Calculated properties

monoclinic HfO2(010) between TiN(001) electrodes with 3.7 more O per nm², mean line of the regular Ti atoms inside the electrode in a stack by PBEsol on r²SCAN geometries (remark: one small model of the interface) -> standard deviation of the initial-state Ti 2p core-level shift across atoms 0.02 eV